{"formula": "the gas-phase ion-pair formation e⁻ + GeH2(thf) → GeH(thf)⁺ + H⁻ + e⁻", "case": "thf: tetrahydrofuran", "xc": "PBE0-D3(BJ)//ωB97X-D3(BJ)", "remark": "not checked against measurements", "0 K thermochemical threshold energy [eV]": 8.17}